DFT results

cementite-type Pd3P by PBE => E_f -0.49 eV per atom
hexagonal NiMn2S3 [P63/mcm] by r2SCAN+rVV10 => theoretical smallest direct band-gap energy Eg,dir 0.62 eV
trigonal SrCa2F6 [P-3m1] by a fit to the RPA's screening (on r2SCAN's bands) => range-separation parameter μ 1.50 Å⁻¹
tetragonal Rb3FeO4 [I-42m] by PBE => magnetic moment per atom 0.00 μB per atom
Fe3O4 [C2/m] by r2SCAN+U => maximum on-site magnetic moment 3.92 Bohr magnetons, saturation magnetisation μ_0M_s 0.77 T, energy of the lowest non-ferromagnetic order relative to the ferromagnetic state -96 meV per magnetic atom; vs observed: Fe3O4 (Fd-3m): ordered moment = 3.6 μB (single crystal, for Fe, 298 K, B (octahedral) site, possibly 1.2% Ti, room temperature uncertain); Fe3O4 (magnetite, Fd-3m): saturation magnetisation = 0.6 T (saturation)
orthorhombic CuCrO4 [Cmcm] by r2SCAN+U => E_f -1.36 eV per atom
AgSn2P2 [R-3m] by r2SCAN => magnetic moment per atom 0.00 μB per atom
hexagonal ThCo3Zn2 [P6/mmm] by r2SCAN => maximum on-site magnetic moment 1.75 Bohr magnetons, saturation magnetisation μ_0M_s 0.00 T, Fermi-level spin polarization magnitude 0.0 %, energy of the lowest non-ferromagnetic order relative to the ferromagnetic state -9 meV per magnetic atom
monoclinic Mn5O8 [C2/m], double counting: following, kelvin: 600 by PBEsol+DMFT at 600 K => proportion of states on the magnetic ions at that gap's poorer edge 56 %
hexagonal KSnSb [P63mc] by r2SCAN with spin-orbit coupling => spin splitting at the top of the valence band with the r2SCAN meta-GGA 118 meV, Rashba parameter at the VBM (r2SCAN) 1.69 eV Å, uniaxial share of the spin texture around the valence band maximum, calculated with r2SCAN 50 %, CBM spin splitting (r2SCAN) 17 meV, r²SCAN conduction-band-edge Rashba constant 0.91 eV Å
tetragonal Pr2Mo2O7 [I41/a] by a test of r2SCAN+U's magnetic order (no splitting calculated) => average altermagnetic splitting ⟨ΔE⟩ from HSE06 0.000 eV
cubic TlBa2SbO6 [Fm-3m] by PBE => magnetic moment per atom 0.00 μB per atom
CaMgSn2N4 [R-3m] by r2SCAN => magnetic moment per atom 0.00 μB per atom
wurtzite-stannite Cu2MnGeS4 by r2SCAN => spin polarisation of the current along its most favourable direction 0.0 %, maximum altermagnetic splitting ΔE_max 0.00 eV, average AM spin splitting 0.000 eV, stabilization energy of the best altermagnetic state over the best non-altermagnetic state -5.6 meV per magnetic atom
orthorhombic Cs4PbMnTe4 [I222] by PBE => magnetic moment per atom 0.00 μB per atom
Mn(OH)3 [P1] by r2SCAN+rVV10 => maximum on-site magnetic moment 3.36 Bohr magnetons, saturation magnetisation μ_0M_s 0.90 T, Fermi-level spin polarization magnitude 100 %
tetragonal LiTe [P42/mnm], without spin polarization by r2SCAN+rVV10 => theoretical band gap 1.38 eV
cubic Ti2RuOs [Fm-3m] by r2SCAN => crystallographic density Dx 11.06 g/cm3, decomposition energy (negative if stable) -2 meV/atom, cohesive energy per atom 6.77 eV per atom, D(EF) 0.19 per eV per atom
hexagonal ScIr3B2 [P6/mmm] by r2SCAN => shear modulus of elasticity 150 GPa, tensile modulus 380 GPa
rhombohedral CaPbFe2O6 [R32] by r2SCAN+rVV10 => E_f -1.85 eV per atom
rhombohedral Ba2CuReO6 [R3m] by r2SCAN => crystallographic density Dx 7.51 g/cm3, cohesive energy per atom 5.51 eV per atom
orthorhombic MnGaB [Cmmm] by r2SCAN => atomic volume 11.6 Å³ per atom
rhombohedral RbLu3Au2O6 [R-3m] by HSE06 => theoretical smallest direct band-gap energy Eg,dir 3.60 eV, crystallographic density Dx 9.53 g/cm3
TlS [Immm] by r2SCAN+rVV10 => crystallographic density Dx 6.48 g/cm3, decomposition energy (negative if stable) 97 meV/atom, cohesive energy per atom 2.95 eV per atom; vs observed: TlS (tetragonal, I4/mcm): density = 7.62 g/cm³